DFT results

the reaction CH3OH* → CH2OH* + H* on Al-terminated Al3Ti(110); harmonic transition-state theory on r2SCAN+rVV10//rev-vdW-DF2 (remark: the same calculation in rev-vdW-DF2 missed its lab check on barriers); log10 of the forward rate constant in s⁻¹ (200 °C): -4.6; log10 of the forward rate constant in s⁻¹ (300 °C): -1.7; log10 of the forward rate constant in s⁻¹ (400 °C): 0.4; log10 of the reaction probability per collision from the gas (300 °C): -11.3
AlF(ad) + H(ad) → Al(ad) + HF(ad) on Al/Co-terminated CoAl(110); harmonic transition-state theory on optB88-vdW//rev-vdW-DF2 (remark: the same calculation in rev-vdW-DF2 missed its lab check on barriers); log10 of the forward rate constant in s⁻¹ (200 °C, per site at unit coverages): -16.1; log10 of the forward rate constant in s⁻¹ (300 °C, per site at unit coverages): -10.9; log10 of the forward rate constant in s⁻¹ (400 °C, per site at unit coverages): -7.2; log10 of the backward rate constant in s⁻¹ (300 °C, per site at unit coverages): 12.5
slab of Si(110) whose top-layer atoms are each capped with one F, etch step (*Si)SiF3 + HF(g) → *SiH + SiF4(g) (HF breaking the last Si-Si back bond; once the site has reacted with 2 F2), cell area 1.25 nm²; rev-vdW-DF2//r2SCAN+rVV10 (remark: r2SCAN+rVV10 missed its lab check on barriers; a higher saddle may lie on the way; a lower path may exist); activation barrier (from the adsorbed state): 1.79 eV; transition-state energy (relative to the separated reactants): 1.58 eV; overall barrier (largest rise from any state to a later one, desorption included): 1.79 eV
CF$_4$ on free-standing graphene, molecular adsorption, coverage 0.77 nm⁻²; RPBE-D3//r2SCAN+rVV10 (remark: not checked against measurements); adsorption energy (negative if bound): -0.12 eV
atomic N coadsorbed with 3.9 preadsorbed NH per nm² on Ir(111), supercell area of 1.03 nm²; rev-vdW-DF2 (remark: the layer rearranges into a lower form than its reference; the search may have missed a lower arrangement of the layer); shortest bond from adsorbate N to surface Ir: 1.95 Å
IrSi in Pnma, chemical (antisite) disorder, S$_{LRO}$ = 0.76, versus 1 for the ordered crystal and 0 for random site occupancy; LDA on PBEsol geometries (remark: the lattice partly rebuilt itself on relaxing; a cell changed shape, which a film might not allow); density of states at the Fermi level: 0.33 states/(eV atom); energy above the perfect crystal: 0.230 eV/atom
bare buckled-dimer Ge(100), p(2×2) cell, following bromine adsorption to 9.4 × 10¹⁴ cm⁻², 1.28 nm² supercell; r2SCAN+rVV10 (remark: a rebuilt layer, which a real surface needn't reach; from a provisional projection); mean Br-Ge ICOHP (added Br bonded to 1 Ge): -5.69 eV; mean Br-Ge bond order ICOBI (added Br bonded to 1 Ge): 0.90
gaseous BN⁺, quartet, cation of: boron mononitride; r2SCAN-D4//ωB97X-D3(BJ) (remark: the doublet is spin-contaminated, so the true gap may differ much); electronic energy of the doublet relative to the quartet: 0.32 eV
amorphous InGaZnO_x (In/Ga/Zn molar ratio 1/2/1), O atom (bonded to 3 Ga; 2.31 Å from the defect) at interstitial H (charge +1; as a hydroxyl; nearest metals In at 2.7 Å, Ga at 2.9 Å, In at 2.9 Å, Ga at 3.2 Å and Ga at 3.3 Å); r2SCAN (remark: not checked against measurements; a learned potential made the glass; includes a lasting rearrangement of the glass; without the cell's charged background, about 0.2 eV higher per unit of positive charge; with the core hole its sign may differ); initial-state O 1s binding-energy shift (relative to its element's mean in the defect-free film): 0.95 eV; initial-state O 1s binding-energy shift (relative to the same atom without the defect): 0.12 eV
3C-SiC (F-43m) with Ga on 0.926% of the C sites (4.5×10²⁰ cm⁻³), periodic array of neutral dopants, at the undoped r2SCAN lattice, no spin-orbit coupling; r2SCAN (remark: not checked against measurements; one dopant per cell can't show mixed charge states); number of free carriers per dopant in the host's bands: 0.00
beta′-AgZn in Pm$\bar{3}$m, DFT-r2SCAN optimised crystal structure; r2SCAN + Boltzmann transport with a constant relaxation time (remark: this method missed its lab check on Hall coefficients for a constant mean free path; the mean Hall coefficient's sign depends on the scattering that is assumed); ordinary weak-field Hall coefficient at 295 K (negative if electron-like): 0.044 ×10⁻¹⁰ m³/C
reaction (EtCp)* → cyclo[C(CHCH3)CHCHCHCH]* + H* on Ru/Si-terminated CsCl-type RuSi(110); RPBE//rev-vdW-DF2 (remark: not checked against measurements); reaction energy (each species adsorbed separately): 0.25 eV
NiSi in Pnma, Si_Ni–Ni_i defect pair, most stable of the geometries considered; RPBE + dilute-defect thermodynamics with r2SCAN vibrations (remark: not checked against measurements); log10 of the equilibrium concentration per lattice site at 400 °C (stoichiometric crystal): -16.1; log10 of the equilibrium concentration per lattice site at 400 °C (0.2 at.% excess Ni): -20.7; log10 of the equilibrium concentration per lattice site at 400 °C (0.2 at.% excess Si): -10.8
low-density non-crystalline InGaZnO$_4$ (mass density 5.24 g/cm³), Zn atom (bonded to 4 O; 2.98 Å from the defect) at an O vacancy holding one H (charge +1; as H on metal; the missing O was bonded to 1 In, 1 Ga and 1 Zn; nearest metals Zn at 1.8 Å, In at 2.0 Å, Ga at 2.8 Å, Zn at 3.0 Å and Zn at 3.3 Å); r2SCAN (remark: such values missed their lab check; a learned potential made the glass; the structure isn't a minimum in HSE06); quadrupole coupling C_Q of ⁶⁷Zn: -18.6 MHz; field-gradient asymmetry η: 0.60
α-cristobalite SiO2(101) with 4.9 F per nm², Cl atom (bonded to Zr; one of 4 alike) of intact adsorbed ZrCl4, coverage 0.61 per nm²; r2SCAN ΔSCF on r2SCAN+rVV10 geometries (remark: not checked against measurements); core-level Cl 2p3/2 binding-energy shift (relative to Cl bonded to Zr in gaseous ZrCl4): -0.78 eV; initial-state part of the Cl 2p3/2 shift (relative to Cl bonded to Zr in gaseous ZrCl4): -0.25 eV; final-state (screening) part of the Cl 2p3/2 shift (relative to Cl bonded to Zr in gaseous ZrCl4): -0.53 eV
splitting of Rh(PF$_3$)$_2$* into co-products Rh(PF$_3$)* and PF$_3$* on the (111) face of rhodium; RPBE//rev-vdW-DF2 (remark: an earlier saddle may be higher); activation barrier from the adsorbed reactant: 0.14 eV